Calculated properties

We ran r2SCAN on BaIrAgIn2 in P4/mmm and found that its R(450 nm) is 46 %, its R(550 nm) is 42 %, its R(633 nm) is 40 % and its R(650 nm) is 39 %.

When Ag2MgGaTe4 in I-4 is calculated with r²SCAN+rVV10, the R(450 nm) is 22 %, the R(550 nm) is 24 %, the R(633 nm) is 19 % and the R(650 nm) is 18 %.

When ScPdSn4 in I4/mcm is calculated with r2SCAN, the R(450 nm) is 54 %, the R(550 nm) is 57 %, the R(633 nm) is 60 % and the R(650 nm) is 60 %.

We ran r2SCAN on Pd2Pt4Bi in C2/m and found that its R(450 nm) is 61 %, its R(550 nm) is 65 %, its R(633 nm) is 66 % and its R(650 nm) is 67 %.

When La2Ir4Ge3As in P-4m2 is calculated with r2SCAN, the R(450 nm) is 44 %, the R(550 nm) is 46 %, the R(633 nm) is 48 % and the R(650 nm) is 49 %.

When Sc6Se5 in C2/m is calculated with r2SCAN, the R(450 nm) is 35 %, the R(550 nm) is 53 %, the R(633 nm) is 60 % and the R(650 nm) is 63 %.

When Y4NiIr3 in Pmmm is calculated with r2SCAN, the R(450 nm) is 36 %, the R(550 nm) is 46 %, the R(633 nm) is 60 % and the R(650 nm) is 61 %.

When PrB2C2 in P4/mbm is calculated with r2SCAN, the R(450 nm) is 24 %, the R(550 nm) is 23 %, the R(633 nm) is 30 % and the R(650 nm) is 31 %.

We ran r2SCAN on Y5Pd4Au in P4/mmm and found that its R(450 nm) is 30 %, its R(550 nm) is 44 %, its R(633 nm) is 61 % and its R(650 nm) is 63 %.

When WC-type ZrS is calculated with r2SCAN, the R(450 nm) is 47 %, the R(550 nm) is 48 %, the R(633 nm) is 50 % and the R(650 nm) is 51 %.

When PrPdP in P63/mmc is calculated with r2SCAN, the R(450 nm) is 34 %, the R(550 nm) is 45 %, the R(633 nm) is 48 % and the R(650 nm) is 49 %.

We ran r2SCAN on HfTiB4 in P6/mmm and found that its R(450 nm) is 50 %, its R(550 nm) is 54 %, its R(633 nm) is 55 % and its R(650 nm) is 56 %.